Simulation summary

| Compound | Space group | Functional | Remark | Result |
|---|---|---|---|---|
| CrFe5C2 | P21/m | DFT (PBE) | - | volume 9 Å³ per atom |
| Rb2Fe2O5 (rubidium iron oxide) | P4/nmm, no. 129 | r²SCAN+U | the magnetic order is undecided | net magnetic moment 0.0 μB per atom |